{"formula": "gas-phase oxygen transfer Rh(hfac)(CO) + N2O → RhO(hfac)(CO) + N2", "case": "hfac: hexafluoroacetylacetonate", "xc": "ωB97X-D3(BJ)", "ΔS‡ (298 K, 1 bar, singlet path, vs. separated reactants) [J/(mol K)]": -139.6, "zero-point energy correction to the activation enthalpy from separated reactants (singlet pathway) [kJ mol⁻¹]": -5.8}
{"formula": "gas-phase ligand-exchange reaction Al(CH3)2Cl + SiCl(CH3)3 → Al(CH3)Cl2 + Si(CH3)4", "xc": "ωB97X-D3(BJ)", "ΔS‡ (298 K, 1 bar, singlet path, vs. separated reactants) [J/(mol K)]": -191.9, "zero-point energy correction to the activation enthalpy from separated reactants (singlet pathway) [kJ mol⁻¹]": 7.7}
{"formula": "gas-phase protolysis Pt(CH3)2(cod) + (CH3)2NNH2 → Pt(CH3N(CH3)NH)(CH3)(cod) + CH4", "case": "cod: 1,5-cyclooctadiene", "xc": "ωB97X-D3(BJ)", "ΔS‡ (298 K, 1 bar, singlet path, vs. separated reactants) [J/(mol K)]": -196.9, "zero-point energy correction to the activation enthalpy from separated reactants (singlet pathway) [kJ mol⁻¹]": -8.6}
{"formula": "homogeneous gas-phase protolytic reaction between Sn(CH3)(OH)3 and H2O producing Sn(OH)4 and CH4", "xc": "ωB97X-D3(BJ)", "ΔS‡ (298 K, 1 bar, singlet path, vs. separated reactants) [J/(mol K)]": -165.8, "zero-point energy correction to the activation enthalpy from separated reactants (singlet pathway) [kJ mol⁻¹]": 0.3}
{"formula": "homogeneous gas reaction Ta(CH3O)5 + H → Ta(CH3O)4(HCHO) + H2 (abstraction by H)", "xc": "ωB97X-D3(BJ)", "doublet TS entropy relative to isolated reactants (T = 298 K, p = 1 bar) [J/(mol K)]": -100.8, "ΔE_ZPE (doublet TS minus separated reactants) [kJ mol⁻¹]": -6.1}
{"formula": "homogeneous gas reaction in which CuI oxidatively adds CH3CH2I to afford Cu(C2H5)I2", "xc": "ωB97X-D3(BJ)", "entropy of activation along the spin-triplet route from free reactants at 298 K (1 bar standard state) [J/(mol K)]": -126.9, "vibrational zero-point energy of the triplet transition state relative to that of the isolated reactants [kJ mol⁻¹]": -3.4}
{"formula": "gas-phase ligand exchange Ir(cod)Cp + Al(CH3)3 → Ir(CH3)(cod) + Al(CH3)2Cp", "case": "cod: 1,5-cyclooctadiene", "xc": "ωB97X-D3(BJ)", "ΔS‡ (298 K, 1 bar, singlet path, vs. separated reactants) [J/(mol K)]": -209.6, "zero-point energy correction to the activation enthalpy from separated reactants (singlet pathway) [kJ mol⁻¹]": 9.1}
{"formula": "homogeneous gas-phase protolytic reaction between AlCl3 and HBr producing AlBrCl2 and HCl", "xc": "ωB97X-D3(BJ)", "ΔS‡ (298 K, 1 bar, singlet path, vs. separated reactants) [J/(mol K)]": -137.4, "zero-point energy correction to the activation enthalpy from separated reactants (singlet pathway) [kJ mol⁻¹]": -2.1}
{"formula": "homogeneous gas-phase protolytic reaction between MoO2F2 and H2O2 producing MoO2(OOH)F and HF", "xc": "ωB97X-D3(BJ)", "ΔS‡ (298 K, 1 bar, singlet path, vs. separated reactants) [J/(mol K)]": -169.3, "zero-point energy correction to the activation enthalpy from separated reactants (singlet pathway) [kJ mol⁻¹]": -2.3}
{"formula": "homogeneous gas-phase protolytic reaction between SiBr2(OCH3)2 and CH3OH producing SiBr(OCH3)3 and HBr", "xc": "ωB97X-D3(BJ)", "ΔS‡ (298 K, 1 bar, singlet path, vs. separated reactants) [J/(mol K)]": -178.3, "zero-point energy correction to the activation enthalpy from separated reactants (singlet pathway) [kJ mol⁻¹]": 6.1}